First-principles data

cyclo[CCHCHCHCH] on N-covered Ir(111), θ(N) = 3.9 nm⁻², surface cell area 1.03 nm²
functional: rev-vdW-DF2
total net Bader charge summed over the adsorbate atoms: -0.17 e
ΔΦ (after minus before adsorption): -0.69 eV
wavenumber of the stiffest harmonic adsorbate mode: 3136 1/cm

c-BN, Au replacing B
functional: DD-RSH-CAM
remark: not converged with the cell's size; spin-orbit coupling matters here, and is left out; less sure for a partly filled d or f shell
trap level E_t − E_v (-/2-): 4.11 eV
trap depth E_c − E_t (-/2-): 2.43 eV

gaseous MoH(OSi(CH3)(OSiH3)2)Cp2
functional: ωB97X-D3(BJ)
dipole moment: 4.20 D

CH2CH* → CH2* + CH* on Al/Ru-terminated RuAl(110)
functional: harmonic transition-state theory on RPBE//rev-vdW-DF2
log10 k_fwd (s⁻¹) at 200 °C: 1.7
log10 k_fwd (s⁻¹) at 300 °C: 3.7
log10 k_fwd (s⁻¹) at 400 °C: 5.2
base-10 logarithm of the per-site reverse rate constant in s⁻¹ at 300 °C and unit coverages: 1.4

amorphous indium zinc oxide with an atomic In:Zn ratio of 1:2, O atom (neighbours Zn at 1.88 Å (which has 3 O), Zn at 1.99 Å (4 O), Zn at 2.14 Å (4 O), In at 2.20 Å (6 O); 3.05 Å from the defect) at an O vacancy (charge +2; the missing O was bonded to 4 Zn; nearest metals Zn at 2.0 Å, Zn at 2.1 Å, Zn at 2.3 Å, Zn at 2.5 Å and Zn at 3.5 Å), spectral broadening 1 eV, measured ZnO peak used as the energy calibration standard
functional: r2SCAN with half a core hole
remark: such values missed their lab check; a learned potential made the glass; includes a lasting rearrangement of the glass
O K-edge absorption threshold (taken at a cross-section of 0.25 Mb): 531.19 eV
normalized first moment of the O K-edge XAS spectrum over 528–548 eV: 538.53 eV
oxygen K-edge absorption peak energy (1st of 3 peaks): 534.8 eV
hν at the 2nd of 3 O K-edge absorption maxima: 538.9 eV
photon energy at the 3rd of 3 O K-edge absorption maxima: 546.8 eV

alpha-quartz SiO2, As replacing Si paired with C replacing O, spin state with total moment 1 μB for defect charge +2 and 0 μB for defect charge +1
functional: hybrid DFT (HSE06)
remark: it has rearranged away from the named sites; the same atoms are lower as another defect
configuration-coordinate difference ΔQ between the q = +2 and q = +1 equilibrium geometries: 2.81 amu^½ Å
largest single-atom relaxation between charge states +2 and +1: 0.21 angstrom

polar Pca2₁ HfO2 with anion-site C at 1.56% and charge-compensating O vacancies at 1.56% of the O sites, uniform P → −P switching, polar ↔ spacer layer conversion, unstressed Hf32CO62 cell
functional: DFT (PBEsol)
remark: not checked against measurements; another path to the same state is lower
activation barrier for ferroelectric switching: 92.0 meV per formula unit

wurtzite ZnO, Na replacing Zn paired with an O monovacancy, spin state with total moment 0 μB for defect charge +1 and 1 μB for defect charge 0
functional: HISS
remark: one charge is never the lowest (negative U); such values missed their lab check
vertical optical ionization energy, electron to the conduction band, initial charge state 0: 1.82 eV
vertical emission energy for radiative hole capture at charge state 0: 1.64 eV

tetragonal P42/nmc ZrO2 with Sc substituting 3.12% of the cation sites and H substituting 1.56% of the anion sites, cell and ions relaxed to zero stress, single Zr31ScO63H SQS cell
functional: hybrid DFT (HSE06)
remark: not checked against measurements
pseudocubic lattice parameter, shortest axis: 5.072 angstrom
length of the middle pseudocubic axis: 5.072 angstrom
maximum pseudocubic lattice parameter: 5.194 angstrom

OH-covered monoclinic HfO2(-111) (2.3 terminal OH nm⁻², 2.3 bridging OH nm⁻²), band of the O-H stretch of hydrogen-bonded OH bonded to two Hf (one mode per cell) at the reacting site after the step OH* + MeSO3H → O3SMe* + H2O, cell area 1.3 nm²
functional: r2SCAN+rVV10
remark: not checked against measurements; the product may have lower forms
infrared band strength per cell for out-of-plane polarisation: 74 km/mol

Ir-substituting W at the [001] symmetric tilt Σ5 (310) grain boundary in CsCl-type IrAl, solute on the most highly compressed Ir site, 0.85 nm² of boundary per solute atom
functional: DFT (r2SCAN)
remark: not checked against measurements
segregation energy E_seg (zero: solute substituting in bulk IrAl, negative: bound): 0.84 eV

cubic diamond (C), Mg on a lattice site, 1×10^20 uncharged defects per cm³, each with 2 unpaired electrons
functional: PBEsol (partly with r2SCAN force constants) + T-matrix and Boltzmann transport
remark: the same calculation in r2SCAN missed its lab check; leaves out scattering by the defect's spin or reorientation; rough, as its spin state depends on the k-points; sensitive to a small gap between the defect's levels
mean phonon-defect scattering rate at 4 THz (mass perturbation only): 0.050 ns⁻¹
mean phonon-defect scattering rate at 6 THz (mass perturbation only): 0.29 ns⁻¹
mean phonon-defect scattering rate at 8 THz (mass perturbation only): 1.1 ns⁻¹
mean phonon-defect scattering rate at 12 THz (mass perturbation only): 11 ns⁻¹
mean phonon-defect scattering rate at 16 THz (mass perturbation only): 64 ns⁻¹
mean phonon-defect scattering rate at 24 THz (mass perturbation only): 46 ns⁻¹

Ge on Hf's site near the interface of monoclinic HfO2(001) on amorphous SiO2, d = 0.5 Å from interface 2 into the monoclinic HfO2 layer, site with 7 O nearest neighbours
functional: DFT (r2SCAN)
remark: one site in one model; includes a wider rearrangement of the stack; the same calculation in HSE06 missed its lab check
effective U for charge state 0: 3.64 eV

NbC (space group Fm-3m, No. 225), Pt replacing C
functional: RPBE on r2SCAN geometries
remark: not checked against measurements; the ideal crystal is unstable in this method
heat of solution of platinum (references: bulk Pt, diamond-phase carbon): 3.21 eV

amorphous gallium zinc oxide with an atomic Ga:Zn ratio of 5:1, O atom (neighbours Ga at 1.85 Å (which has 4 O), Ga at 1.90 Å (4 O), Ga at 1.91 Å (5 O); 2.31 Å from the defect) at an O vacancy with one H 2.1 Å away (charge -1; as H on metal; the missing O was bonded to 3 Ga; the metals nearest to the vacant site are Ga at 1.5 Å, Ga at 1.7 Å, Ga at 2.5 Å, Ga at 3.5 Å and Zn at 3.5 Å)
functional: DFT (r2SCAN)
remark: not checked against measurements; a learned potential made the glass; metals trap two of the electrons; without the cell's charged background, about 0.2 eV higher per unit of positive charge; with the core hole its sign may differ
initial-state chemical shift of the O 1s binding energy from its mean in the defect-free film: -0.53 eV
initial-state O 1s core-level binding energy shift relative to the same atom in the defect-free structure: -0.80 eV

(0001)-oriented β-Si3N4 with surface concentrations of 6.0 × 10¹⁴ NH2/cm² and 6.0 × 10¹⁴ NH/cm², Si atom (in H5N2Si; bonded to 2 H and N, and to N of the surface) of the adsorbed product of the step N-SiH2Cl* + N2H4 → N-SiH2(NHNH2)* + HCl (earlier: SiH2Cl2 binds at N-H and loses Cl as HCl), adsorbed at a surface density of 0.67 × 10¹⁴ per cm²
functional: HSE06 ΔSCF on r2SCAN+rVV10 geometries
remark: its lab check passed, but had no case like this; the product may have lower forms
BE(Si 2p3/2) relative to E_vac of the surface prior to adsorption (single-line experimental calibration): 105.26 eV
Si 2p3/2 core-level shift with respect to the substrate line: 0.58 eV